## rock-salt TiC(110), slab thickness = 12.3 Å
MEAM (force field) results
surface energy σ: 3.69 J m⁻²
expt.: TiC (Fm-3m): mean surface energy 1.19 J/m² (polycrystal)

## MgV2O6 [C2/m], (010) surface, 6.9 Å film
LDA results
remark: doubtful: it includes the strain energy of another functional's geometry
surface energy σ: 0.66 J m⁻²

## β1-PdZn(101), slab thickness = 17.7 Å
PBE results
surface energy σ: 1.16 J m⁻²

## α-PbF₂(010) [Pnma], slab thickness = 5.8 Å
MACE-MPA-0 (machine-learned potential) results
surface energy σ: 0.33 J m⁻²

## wurtzite MgTe(10-10), slab thickness = 4.0 Å
PBE results
remark: doubtful: it includes the strain energy of another functional's geometry
surface energy σ: 0.28 J m⁻²

## GaAlNP(11-20) [R3m], slab thickness = 6.9 Å
PBEsol results
surface energy σ: 0.52 J m⁻²

## corundum-type In₂O₃(0001) [R-3c], slab thickness = 4.8 Å
PBEsol results
surface energy σ: 1.24 J m⁻²

## monoclinic MgWO₄(001), slab thickness = 5.0 Å
PBEsol results
remark: doubtful: it includes the strain energy of another functional's geometry
surface energy σ: 1.01 J m⁻²

## YMnSi(100) [P4/nmm], slab thickness = 5.8 Å
SevenNet-l3i5 (machine-learned potential) results
surface energy σ: 1.69 J m⁻²

## Li₂ZnGe(110) [F-43m], slab thickness = 10.8 Å
PBEsol results
surface energy σ: 0.76 J m⁻²

## Na2SeO4 [Fddd], (010) surface, 5.2 Å film
PBE results
surface energy σ: 0.24 J m⁻²

## WVO₄(010) [Cmmm], slab thickness = 13.5 Å
LDA results
surface energy σ: 1.20 J m⁻²

## GaAlN₂(11-20) [R-3m], slab thickness = 7.3 Å
PET-OMAD-S (machine-learned potential) results
surface energy σ: 2.57 J m⁻²

## beta-Si₃N₄(0001), slab thickness = 4.4 Å
AM05 results
remark: doubtful: it includes the strain energy of another functional's geometry
surface energy σ: 3.05 J m⁻²
expt.: Si3N4 (phase not stated): mean surface energy 1.8 J/m² (powder, clean, not oxidised)

## Ni₂Cu₅(001) [C2/m], slab thickness = 14.9 Å
PBEsol results
surface energy σ: 2.17 J m⁻²

## BaSeS(010) [Cc], slab thickness = 9.6 Å
PBE+D3(BJ) results
remark: doubtful: it includes the strain energy of another functional's geometry
surface energy σ: 0.72 J m⁻²

## cuprite Cu₂O(111), slab thickness = 9.9 Å
PBE results
surface energy σ: 0.74 J m⁻²

## NaBi(101) [P4/mmm], slab thickness = 16.9 Å
WC results
remark: doubtful: it includes the strain energy of another functional's geometry
surface energy σ: 0.31 J m⁻²

## AuCdSn8 [C222], (010) surface, 11.8 Å film
LDA results
remark: doubtful: it includes the strain energy of another functional's geometry
surface energy σ: 0.58 J m⁻²

## CsCl-type RuTi(110), slab thickness = 4.4 Å
r2SCAN results
remark: doubtful: it includes the strain energy of another functional's geometry
surface energy σ: 2.60 J m⁻²

## D022 TiAl₃(100) [I4/mmm], slab thickness = 5.7 Å
PBE results
remark: doubtful: it includes the strain energy of another functional's geometry
surface energy σ: 1.80 J m⁻²

## wurtzite MgO [P63mc], (10-10) surface, 14.3 Å film
PW91 results
remark: doubtful: it includes the strain energy of another functional's geometry
surface energy σ: 1.33 J m⁻²
expt.: MgO (Fm-3m): mean surface energy 1 J/m² (298 K)

## MgCdZnO3 [Cm], (010) surface, 6.6 Å film
MACE-MPA-0 (machine-learned potential) results
surface energy σ: 0.92 J m⁻²

## YCuAsP(100) [P4/nmm], slab thickness = 3.8 Å
r2SCAN results
remark: doubtful: it includes the strain energy of another functional's geometry
surface energy σ: 1.14 J m⁻²